Computed values

We ran r2SCAN ΔSCF on r2SCAN+rVV10 geometries on a surface Mo atom (bonded to 10 Mo, and to C and Ru of the adsorbate; 0.1 Å above the adsorbate-free surface's top heavy atom; one of 2 alike) beside the adsorbed product of the step Ru(dmbd)(CO)3 → Ru(dmbd)(CO)2* + CO* (dmbd = 2,3-dimethylbutadiene) on bare Mo(110) (coverage 0.89 per nm²) (remark: its lab check passed, but had no case like this; the product may have lower forms) and found that its core-level Mo 3d5/2 binding energy (from the Fermi level, calibrated to one measured line) is 227.89 eV, its core-level Mo 3d5/2 binding-energy shift (relative to the substrate's own line) is 0.00 eV, its initial-state part of the Mo 3d5/2 shift (relative to the substrate's own line) is 0.07 eV and its final-state (screening) part of the Mo 3d5/2 shift (relative to the substrate's own line) is -0.07 eV.